DFT results

We ran r²SCAN on ordered BaScAuTe1.5Se1.5 (space group Pm) and found that its mean electron effective mass is 0.54 electron masses.
When LiScI4 (space group C2/m) is calculated with sX-LDA (remark: doubtful), the mean electron effective mass is 1.11 electron masses.
We ran r²SCAN on CsO4I (space group I41/amd) and found that its mean electron effective mass is 0.68 electron masses.
We ran r²SCAN on ordered Cd0.6Zn0.4S0.4Te0.6 (space group R3m) and found that its mean electron effective mass is 0.12 electron masses.
When a two-dimensional structure of CaOBr (space group C2/m) (N = 3 layers) is calculated with r²SCAN+D3(BJ) (remark: doubtful), the mean electron effective mass is 0.89 electron masses.
When Ag3BrI2 (space group Imm2) is calculated with HSEsol, the mean electron effective mass is 0.22 electron masses.
When Sr5N2SeS (space group Cm) is calculated with r²SCAN, the mean electron effective mass is 0.30 electron masses.
When SrCa4Bi2O2 (space group Pmm2) is calculated with PBEsol, the mean electron effective mass is 0.15 electron masses.
We ran r²SCAN on ordered Ba0.5Ca0.5Te (space group R-3m) and found that its mean electron effective mass is 0.38 electron masses.
When Fr2AsOF5 (space group I4mm) is calculated with LDA, the mean electron effective mass is 0.59 electron masses.
We ran rev-vdW-DF2 on SnWMoS6 (space group Cm) and found that its mean electron effective mass is 0.99 electron masses.
When ordered Cs0.5Rb1.5LiSb (space group Pm) is calculated with r²SCAN, the mean electron effective mass is 0.20 electron masses.